Computed values

pristine W(110), one impact of a neutral 5 eV Cl atom, incident along the normal, on a line that passes 0.87 Å from W at the top and 0.84 Å from W 2.1 Å below the top, slab at 0 K
functional: r²SCAN molecular dynamics
remark: the total energy wasn't well conserved; one trajectory, not a mean
energy of the most energetic W recoil in the target: 2.37 eV